DFT results

* Li$_{3}$MnO$_{4}$ (lithium manganate(V)) (space group Pmn2$_{1}$): r2SCAN+U isochoric specific heat at 298 K 1.02 J/(g K)
* Au$_{2}$O(SeO$_{3}$)$_{2}$ (space group Pba2): r2SCAN+rVV10 isochoric specific heat at 298 K 0.309 J/(g K)
* Y$_{3}$ScO$_{6}$ (space group R$\bar{3}$): DFT (r2SCAN) isochoric specific heat at 298 K 0.486 J/(g K)
* Al$_{2}$Si$_{4}$O$_{10}$(O$_{2}$) (space group P$\bar{1}$): r2SCAN+rVV10 isochoric specific heat at 298 K 0.753 J/(g K)
* RbAuF$_{4}$ (rubidium tetrafluoroaurate) (space group I4/mcm): DFT (r2SCAN) isochoric specific heat at 298 K 0.361 J/(g K)
* KH$_{2}$PO$_{4}$ (monopotassium phosphate) (space group Fdd2): DFT (r2SCAN) isochoric specific heat at 298 K 0.801 J/(g K)
* FeSbS (space group P21/c): DFT (r2SCAN) isochoric specific heat at 298 K 0.313 J/(g K)
* Ba$_{4}$AgAuO$_{6}$ (space group Cmcm): DFT (r2SCAN) isochoric specific heat at 298 K 0.278 J/(g K)